Formula & Symmetry & Functional & Result \\
\hline
BaSrSiO$_4$ & P2$_1$/m, no. 11 & DFT-r2SCAN & mean Bader charge on barium atoms 1.63 e; mean Bader charge on strontium atoms 1.61 e; mean Bader charge on silicon atoms 3.28 e; mean Bader charge on oxygen atoms -1.63 e \\
Ca3Ni2Si2 & Pbcm & DFT-r2SCAN & mean Bader charge on calcium atoms 1.31 e; mean Bader charge on nickel atoms -0.79 e; mean Bader charge on silicon atoms -1.18 e \\